1. TiN(100) (clean surface), RuO4 adsorbed on a full inhibitor layer of pyridine (bound by pyridine → C5H4N* + ½ H2; 4.5 per nm²), less one molecule per cell,, surface cell area 1.78 nm², p = 10 Pa: transition-state theory on rev-vdW-DF2//r2SCAN+rVV10 (remark: not checked against measurements; its electronic state is in doubt; with estimated vibrations) base-10 logarithm of the equilibrium fractional coverage of the intact adsorbate at 250 °C, without reactions 0.0
2. amorphous SiO₂ film surface with an areal OH density of 4.1/nm², H2O adsorbed on a full inhibitor layer of trimethoxy(propyl)silane (bound by Si(nPr)(OMe)3 + H* → SiC5H13O2* + CH4O; 2.8 per nm²), surface cell area 1.45 nm², p = 10 Pa: transition-state theory on rev-vdW-DF2//r2SCAN+rVV10 (remark: r2SCAN+rVV10 missed its lab check on layers' densities and losses; one patch of a glass that a learned potential made; the slab has a lower form) base-10 logarithm of the equilibrium fractional coverage of the intact adsorbate at 250 °C, without reactions -8.6
3. a-Si₃N₄ with 4.3 NH₂/nm² and 4.3 NH/nm², butanethiol adsorbed, surface cell area 1.16 nm², p = 10 Pa: transition-state theory on r2SCAN+rVV10 (remark: not checked against measurements; one patch of a glass that a learned potential made; the slab has a lower form) base-10 logarithm of the equilibrium fractional coverage of the intact adsorbate at 250 °C, without reactions -6.5
4. amorphous Al₂O₃ film surface with an areal OH density of 7.2/nm², MoOCl4 adsorbed on a full inhibitor layer of acetic acid (bound by AcOH + OH* → C2H3O2* + H2O; 5.4 per nm²), less one molecule per cell,, surface cell area 1.11 nm², p = 10 Pa: transition-state theory on optB88-vdW//r2SCAN+rVV10 (remark: not checked against measurements; one patch of a glass that a learned potential made; the reference layer relaxed to a lower form; the slab has a lower form; with estimated vibrations) base-10 logarithm of the equilibrium fractional coverage of the intact adsorbate at 400 °C, without reactions -5.2
5. Ru(0001) (clean surface), bis(acetylacetonato)dicarbonylruthenium adsorbed on a full inhibitor layer of (dimethylamino)trimethylsilane (bound by SiMe3(NMe2) → SiC5H14N* + ½ H2; 1.9 per nm²), less one molecule per cell,, surface cell area 1.57 nm², p = 10 Pa: transition-state theory on optB88-vdW//r2SCAN+rVV10 (remark: not checked against measurements; with estimated vibrations) base-10 logarithm of the equilibrium fractional coverage of the intact adsorbate at 250 °C, without reactions 0.0
6. W(110) (clean surface), HfCl4 adsorbed on a full inhibitor layer of acetic acid (bound by AcOH → C2H3O2* + ½ H2; 7.4 per nm²), surface cell area 1.48 nm², p = 10 Pa: transition-state theory on rev-vdW-DF2//r2SCAN+rVV10 (remark: not checked against measurements; with estimated vibrations) base-10 logarithm of the equilibrium fractional coverage of the intact adsorbate at 250 °C, without reactions -7.1
7. amorphous HfO₂ film surface with an areal OH density of 6.7/nm², tetrakis(tert-butoxo)hafnium adsorbed on a full inhibitor layer of trimethoxy(propyl)silane (bound by Si(nPr)(OMe)3 + H* → SiC5H13O2* + CH4O; 2.5 per nm²), less one molecule per cell,, surface cell area 1.19 nm², p = 10 Pa: transition-state theory on rev-vdW-DF2//r2SCAN+rVV10 (remark: not checked against measurements; crowded by its periodic images; one patch of a glass that a learned potential made; with estimated vibrations) base-10 logarithm of the equilibrium fractional coverage of the intact adsorbate at 250 °C, without reactions -8.1